aluminum nitride, pair made of a vacancy on the aluminum sublattice and aluminum-site silicon, charge -1, spin 1/2, about C1 symmetry, nucleus: Al with 4 N at 1.87 to 1.90 Å, 1.87 Å from the atom with the most spin, the lower in isotropic coupling's size of 2 such by PBEsol on HSE06 geometries (remark: the isotropic part lacks core polarization) → isotropic ²⁷Al HFCC -20.5 MHz, ²⁷Al anisotropic hyperfine constant b (A∥ = a + 2b) 1.05 MHz
α-alumina (R$\bar{3}$c), aluminum-site bismuth, charge +1, spin 1/2, about C3 symmetry, nucleus: Al with 6 O at 1.82 to 2.00 Å, 3.43 Å from the atom with the most spin, mean of 3 alike by DD-PBE0 on HSE06 geometries (remark: the isotropic part lacks core polarization) → isotropic ²⁷Al HFCC -4.30 MHz, ²⁷Al anisotropic hyperfine constant b (A∥ = a + 2b) 0.47 MHz